Calculated properties

When a (11-20) slab of Nb$_2$CN [P3m1] (film 8.1 angstroms in thickness) is calculated with DFT-PBEsol, the work function is 3.91 eV.
When a (1 0 0) slab of TaNbN [P4/nmm] (film 6.3 angstroms in thickness) is calculated with DFT (r2SCAN), the work function is 3.57 eV.
We ran DFT (LDA) on the (100) surface of HfTiGe2Si2 [C2] (8.8 Å film) and found that its work function is 4.34 eV.
We ran DFT-PBEsol on the (10-10) surface of Zr2CN [R-3m] (5.7 Å film) and found that its work function is 3.77 eV.
We ran DFT-PBE on the (11-20) surface of ZrNbC2 [R-3m] (8.0 Å film) and found that its work function is 3.55 eV.
When a (1 0 0) slab of CoCuAl$_2$ [Pmn2$_1$] (film 8.3 angstroms in thickness) is calculated with DFT-PBE, the work function is 4.57 eV.
We ran DFT-PBEsol on a (0 1 0) slab of ordered Ta$_{0.5}$Nb$_{0.5}$WMo [Amm2] (film 9.0 angstroms in thickness) and found that its work function is 4.70 eV.
When a (10-10) slab of Ti$_2$CN [R-3m] (film 4.3 angstroms in thickness) is calculated with DFT-PBEsol, the work function is 4.03 eV.
We ran DFT (LDA) on a nanosheet of GeBiSbSe$_4$ [R3m] (number of layers: 2) (remark: doubtful) and found that its work function is 5.82 eV.
We ran DFT (LDA) on a slab cut parallel to the (100) plane of Li$_2$AgCd (~11 Å slab cut parallel to {110} of the cubic parent structure, with Au occupying the outermost Ag sites) and found that its work function is 3.96 eV.
We ran DFT (LDA) on a sheet of HfSnSe2Te2 [Pm] (1 layer) (remark: doubtful) and found that its work function is 5.45 eV.
Experiment gives Ga (orthorhombic, Cmce) a work function of 4.2 eV. When the (010) surface of Ga [Cmce] (15.6 Å film) is calculated with DFT (r2SCAN), the work function is 4.73 eV.
When a nanosheet of ordered Sn$_{0.5}$Ge$_{0.5}$Te$_2$ is calculated with DFT-PBE, the work function is 5.07 eV.
When a nanosheet of WCTe [Cmc2$_1$] (number of layers: 3) is calculated with PBE+D3(BJ), the work function is 4.30 eV.
We ran DFT-PBE on a (1 0 0) slab of Hf$_2$Zr$_2$AuCu [C2/m] (film 16.9 angstroms in thickness) and found that its work function is 3.88 eV.
When a (10-10) slab of NiAs-type SnCu [P6$_3$/mmc] (film 10.6 angstroms in thickness) is calculated with DFT (r2SCAN), the work function is 4.47 eV.
When a (1 0 0) slab of TiMoC [I-4m2] (film 8.5 angstroms in thickness) is calculated with DFT-PBEsol, the work function is 4.09 eV.
When a (10-10) slab of Ca$_3$Ag$_3$P$_2$As [P-62m] (film 12.1 angstroms in thickness) is calculated with DFT-PBEsol (remark: doubtful), the work function is 2.43 eV.
When a (1 0 0) slab of ordered Hf$_{0.5}$Ti$_{0.5}$CuGe [I4mm] (film 3.7 angstroms in thickness) is calculated with RPBE, the work function is 3.95 eV.
When a slab cut parallel to the (001) plane of Fe (~8 Å thick) is calculated with DFT-PBE (remark: doubtful: the cells may be in different spin or electronic states, so their differences needn't come from the stated change), the work function is 4.88 eV.
When a (1 0 0) slab of ordered Ba$_{0.8}$Sr$_{0.2}$ [I4/m] (film 5.4 angstroms in thickness) is calculated with DFT (r2SCAN), the work function is 2.35 eV.
When a slab cut parallel to the (001) plane of TiSi$_2$ (about 11 Å thick, with zirconium in place of the outermost titanium) is calculated with DFT-PBEsol, the work function is 3.37 eV.
We ran DFT (r2SCAN) on the (10-10) surface of TaNb5N6 [P-62m] (4.4 Å film) and found that its work function is 3.83 eV.
When neutral V$_\text{Mo}$ in a sheet of TaMoSe$_4$ (36 atoms per supercell) is calculated with DFT (r2SCAN), the work function is 5.58 eV.